DFT results

crystal & symmetry & method & distance to the next valence band of its spin [eV] \\
\hline
Bi2NiAlO6 & R3 & r2SCAN+U & 0.02 \\
Na2Cu2US4 & C2/m & r²SCAN & 0.46 \\